Simulation summary

| Formula | Symmetry | Functional | Electronic specific heat coefficient γ [mJ/(mol K²)] |
|---|---|---|---|
| La2NiPt | Amm2 | PBEsol with the coupling to phonons | 10.44 |